First-principles data

At the GGA-PBEsol level, Ti3Ge2 (P4/mbm) shows a density ρ of 6.14 g cm⁻³, a ΔE vs. competing phases of 44 meV per atom and a density of states at the Fermi energy of 0.85 per eV per atom.
Experiment gives Dy2O2S (P-3m1) a density of 7.88 g/cm³ (X-ray). According to r2SCANh, dysprosium oxysulfide (P-3m1) has a density ρ of 7.94 g cm⁻³ and a ΔE vs. competing phases of -116 meV per atom.
At the r²SCAN level, MgZn4S5 (I-4) shows a density ρ of 3.67 g cm⁻³, a ΔE vs. competing phases of 13 meV per atom and an E_coh of 3.34 eV/atom.
According to r2SCAN+rVV10, Lu4Al2O9 (P21/c) has a density ρ of 7.77 g cm⁻³, a ΔE vs. competing phases of 55 meV per atom and an E_coh of 7.14 eV/atom.
At the r²SCAN level, Li3Ca2SbO6 (C2/m) shows a density ρ of 3.80 g cm⁻³, a ΔE vs. competing phases of 24 meV per atom and an E_coh of 4.77 eV/atom.
At the rev-vdW-DF2 level, Ag2TeS3 (Cc) shows a density ρ of 5.46 g cm⁻³ and a ΔE vs. competing phases of 8 meV per atom.
When ThC2 (C2/c) is measured, the density is 8.96 g/cm³ (monoclinic) and the cohesive energy is 7.35 eV per atom (monoclinic, atomization energy from thermochemical data at 298 K). According to r²SCAN, monoclinic thorium dicarbide has a density ρ of 9.05 g cm⁻³, a ΔE vs. competing phases of -77 meV per atom, an E_coh of 7.45 eV/atom and a density of states at the Fermi energy of 0.34 per eV per atom.
According to r²SCAN, RbNa3Ag8 (P3m1) has a density ρ of 6.38 g cm⁻³, a ΔE vs. competing phases of 49 meV per atom, an E_coh of 2.25 eV/atom and a density of states at the Fermi energy of 0.28 per eV per atom.
At the r2SCAN+rVV10 level, Sr3Sb2Te2S4 (R-3m) shows a density ρ of 4.69 g cm⁻³, a ΔE vs. competing phases of 35 meV per atom and an E_coh of 4.03 eV/atom.
According to r²SCAN, TiVInC (P-3m1) has a density ρ of 6.62 g cm⁻³, a ΔE vs. competing phases of 5 meV per atom, an E_coh of 5.44 eV/atom and a density of states at the Fermi energy of 0.51 per eV per atom.
According to r2SCAN+rVV10, thallium(I) orthoborate (P6_3/m) has a density ρ of 8.26 g cm⁻³, a ΔE vs. competing phases of -38 meV per atom and an E_coh of 4.59 eV/atom.
According to r2SCAN+rVV10, K2Sn2S3 (I2_13) has a density ρ of 3.13 g cm⁻³, a ΔE vs. competing phases of 46 meV per atom and an E_coh of 3.49 eV/atom.
At the r²SCAN level, AgMg2GaS4 (Pmn2_1) shows a density ρ of 3.32 g cm⁻³, a ΔE vs. competing phases of 11 meV per atom and an E_coh of 3.76 eV/atom.
Experiment gives NaNO3 (R-3c) a density of 2.266 g/cm³ (nitratite). At the rev-vdW-DF2 level, nitratine (sodium nitrate) shows a density ρ of 2.27 g cm⁻³ and a ΔE vs. competing phases of -245 meV per atom.
At the r²SCAN level, Gd2Cu2Sn (Cmmm) shows a density ρ of 8.62 g cm⁻³, a ΔE vs. competing phases of 54 meV per atom, an E_coh of 4.29 eV/atom and a density of states at the Fermi energy of 0.54 per eV per atom.
According to r²SCAN, MgNiTe2 (P-3m1) has a density ρ of 6.08 g cm⁻³, a ΔE vs. competing phases of 157 meV per atom and an E_coh of 3.20 eV/atom.
At the r²SCAN level, CuPt-ordered GaAlAs2 shows a density ρ of 4.49 g cm⁻³, a ΔE vs. competing phases of 3 meV per atom and an E_coh of 3.57 eV/atom.
At the vdW-DF-cx level, Sb2TeS2 (R3m) shows a density ρ of 5.52 g cm⁻³ and a ΔE vs. competing phases of 22 meV per atom.
At the rev-vdW-DF2 level, Na2Cd2TeO6 (C2/m) shows a density ρ of 5.39 g cm⁻³ and a ΔE vs. competing phases of 22 meV per atom.
Measurements on MgGeP2 (sphalerite, F-43m) find a density of 2.92 g/cm³ (298 K, X-ray). According to r2SCAN+rVV10, MgGeP2 (I-42d) has a density ρ of 3.01 g cm⁻³, a ΔE vs. competing phases of 11 meV per atom and an E_coh of 3.63 eV/atom.
As measured, MgTe (P63mc) has a density of 3.86 g/cm³ (hexagonal). As measured, MgTe (phase not stated) has a cohesive energy of 2.86 eV per atom (heats of formation). At the r2SCAN+rVV10 level, wurtzite magnesium telluride shows a density ρ of 3.77 g cm⁻³, a ΔE vs. competing phases of -493 meV per atom and an E_coh of 3.19 eV/atom.
According to r²SCAN, Ta5Mo4Fe (P4/mmm) has a density ρ of 13.75 g cm⁻³, a ΔE vs. competing phases of 19 meV per atom, an E_coh of 6.86 eV/atom and a density of states at the Fermi energy of 0.54 per eV per atom.
According to r²SCAN, Ho2Mn2C3 (C2/m) has a density ρ of 8.59 g cm⁻³, a ΔE vs. competing phases of 25 meV per atom and a density of states at the Fermi energy of 0.35 per eV per atom.
According to r²SCAN, orthorhombic TmGaO3 has a density ρ of 8.93 g cm⁻³ and a ΔE vs. competing phases of 30 meV per atom.
According to r²SCAN, AgCuCdSiTe4 (I-4) has a density ρ of 5.75 g cm⁻³, a ΔE vs. competing phases of 10 meV per atom and an E_coh of 2.92 eV/atom.
According to r²SCAN, MgNiIr (P4_322) has a density ρ of 10.56 g cm⁻³, a ΔE vs. competing phases of -17 meV per atom, an E_coh of 4.80 eV/atom and a density of states at the Fermi energy of 0.50 per eV per atom.
At the r²SCAN level, Sr3ZnAl4 (P6_3mc) shows a density ρ of 3.47 g cm⁻³, a ΔE vs. competing phases of 13 meV per atom, an E_coh of 2.93 eV/atom and a density of states at the Fermi energy of 0.40 per eV per atom.
At the r²SCAN level, Ti4SiC2 (P6_3/mmc) shows a density ρ of 4.44 g cm⁻³, a ΔE vs. competing phases of 130 meV per atom, an E_coh of 6.31 eV/atom and a density of states at the Fermi energy of 0.48 per eV per atom.
At the r²SCAN level, dysprosium arsenate (I4_1/amd) shows a density ρ of 6.39 g cm⁻³ and a ΔE vs. competing phases of -243 meV per atom.
According to r²SCAN, LiCd3 (P6_3/mmc) has a density ρ of 7.31 g cm⁻³, a ΔE vs. competing phases of -15 meV per atom, an E_coh of 1.39 eV/atom and a density of states at the Fermi energy of 0.27 per eV per atom.
Experiment gives Cs3Bi (Fm-3m) a density of 4.92 g/cm³ (β). According to r2SCAN+rVV10, cesium bismuthide (Fm-3m) has a density ρ of 5.15 g cm⁻³, a ΔE vs. competing phases of -107 meV per atom and an E_coh of 1.76 eV/atom.
At the r²SCAN level, Ag2B2Te3Se (C2) shows a density ρ of 6.36 g cm⁻³, a ΔE vs. competing phases of 198 meV per atom and an E_coh of 3.34 eV/atom.